HSE06 with spin-orbit coupling gives polar orthorhombic ZrO2 a SOC-included electronic gap at the HSE06 level of 5.48 eV. HSE06 with spin-orbit coupling gives AlGaTe3 [Cc, No. 9] a SOC-included electronic gap at the HSE06 level of 1.25 eV. HSE06 with spin-orbit coupling gives HgSb2 [P-3m1, No. 164] a SOC-included electronic gap at the HSE06 level of 0.00 eV. HSE06 with spin-orbit coupling gives Sn5Se6 [R-3m, No. 166] a SOC-included electronic gap at the HSE06 level of 0.00 eV and a topological energy gap from the HSE06 hybrid functional of 0.00 eV. HSE06 with spin-orbit coupling predicts that B2 CsCl has a SOC-included electronic gap at the HSE06 level of 6.42 eV and a topological energy gap from the HSE06 hybrid functional of 0.00 eV. HSE06 with spin-orbit coupling gives Ga2Se2S [Imm2] a SOC-included electronic gap at the HSE06 level of 2.25 eV. HSE06 with spin-orbit coupling gives Si2Te [Cmcm, No. 63] a SOC-included electronic gap at the HSE06 level of 0.00 eV and a topological energy gap from the HSE06 hybrid functional of 0.00 eV. HSE06 with spin-orbit coupling predicts that Ba4GaI3 [C2/m] has a SOC-included electronic gap at the HSE06 level of 0.00 eV, an E_inv (HSE06, negative for inverted bands) of 0.18 eV and a topological energy gap from the HSE06 hybrid functional of 0.00 eV. HSE06 with spin-orbit coupling gives AuKO2 [Pmmm, No. 47] a SOC-included electronic gap at the HSE06 level of 2.93 eV and a topological energy gap from the HSE06 hybrid functional of 0.00 eV. HSE06 with spin-orbit coupling predicts that SnCa3Se4 [R-3m, No. 166] has a SOC-included electronic gap at the HSE06 level of 2.00 eV, an E_inv (HSE06, negative for inverted bands) of 2.00 eV and a topological energy gap from the HSE06 hybrid functional of 0.00 eV.